RPBE run on isolated Mg adatom on Ag(111), unreacted with the surface (remark: the same calculation in r2SCAN+rVV10 missed its lab check) finished: binding energy against the free atom (positive if bound) = 0.89 eV
RPBE run on one Ru atom adsorbed on (2×1)-O/W(110) with 1/2 ML O at 3-fold hollow sites, including any reaction with the surface (remark: the same calculation in r2SCAN+rVV10 missed its lab check; may include a change of the surface itself; it reacts with the surface, and a lower structure may well be missing) finished: binding energy against the free atom (positive if bound) = 4.97 eV
RPBE run on isolated Nb adatom on Mo(110), unreacted with the surface (remark: the same calculation in r2SCAN+rVV10 missed its lab check) finished: binding energy against the free atom (positive if bound) = 5.70 eV
PBEsol run on single Nb adatom on hydroxylated monoclinic HfO2(-111), with 2.3 terminal OH and 2.3 bridging OH per nm², unreacted with the surface (remark: the same calculation in r2SCAN+rVV10 missed its lab check; the program warned about an electronic state) finished: binding energy against the free atom (positive if bound) = 3.12 eV
HSE06+D3(BJ)//r2SCAN+rVV10 run on single platinum adatom on the silicon (100)-(2×1) surface with one hydrogen atom bonded to every dimer atom, including any reaction with the surface (remark: the same calculation in r2SCAN+rVV10 missed its lab check; an atom lies within the surface; it reacts with the surface, and a lower structure may well be missing) finished: binding energy against the free atom (positive if bound) = 5.18 eV
r2SCAN+rVV10 run on Fe adatom on bare TiC(100), unreacted with the surface (remark: this method missed its lab check) finished: binding energy against the free atom (positive if bound) = 3.05 eV
HSE06+D3(BJ)//r2SCAN+rVV10 run on single In atom adsorbed on monolayer 1T-PtSe2, unreacted with the surface (remark: the same calculation in r2SCAN+rVV10 missed its lab check) finished: binding energy against the free atom (positive if bound) = 1.83 eV
r2SCAN+rVV10 run on Nb adatom on bare AlN(10-10), unreacted with the surface (remark: this method missed its lab check) finished: binding energy against the free atom (positive if bound) = 3.73 eV
HSE06+D3(BJ)//r2SCAN+rVV10 run on Re/β-Si3N4(0001) (single adatom, clean surface), unreacted with the surface (remark: the same calculation in r2SCAN+rVV10 missed its lab check; the surface is metastable, as it has a lower form) finished: binding energy against the free atom (positive if bound) = 5.69 eV